{"formula": "tungsten tetraboride (WB4)", "sg": "P6_3/mmc, No. 194", "xc": "PBEsol", "remark": "without LO-TO splitting", "top zone-centre optical mode [cm^-1]": 954}
{"formula": "Cs2SrCdCl6", "sg": "Fm-3m, No. 225", "case": "-0.8% (110) biaxial strain", "xc": "PBEsol", "calculated lowest direct bandgap [eV]": 4.237}
{"formula": "HgCdSeTe", "sg": "I2_12_12_1, No. 24", "xc": "PET-OMAD-S (machine-learned potential)", "lowest zone-center optical phonon frequency (negative if imaginary) [cm^-1]": 18.58}
{"formula": "BaCaAu2P2", "sg": "P-3m1, No. 164", "xc": "PET-OMAD-S (machine-learned potential)", "lowest zone-center optical phonon frequency (negative if imaginary) [cm^-1]": 57.73}
{"formula": "MoAlB MAB phase", "xc": "vdW-DF2", "average DOS within approximately ±0.2 eV of the Fermi level [states/eV per atom]": 0.234}
{"formula": "K2YO6I", "sg": "Fm-3m, No. 225", "xc": "PBEsol", "lowest zone-center optical phonon frequency (negative if imaginary) [cm^-1]": 101.6, "average ε∞": 3.723, "direction-averaged n(0)": 1.929, "ne − no": 0.000}
{"formula": "BaAu2Bi2", "sg": "P21/m", "xc": "r2SCAN", "volume per atom [Å3/atom]": 29}
{"formula": "Cs2TiSe3", "sg": "Cmcm, No. 63", "case": "under biaxial strain of +2% in the (010) plane, other dimensions fixed", "xc": "PET-MAD-S 1.6 (machine-learned potential)", "remark": "without LO-TO splitting", "top zone-centre optical mode [cm^-1]": 348}